DFT results

Task: estimate the DFT-PBE result for Gd₃O₂NH₂ (R3m, No. 160).
Answer: energy of formation -2.02 eV per atom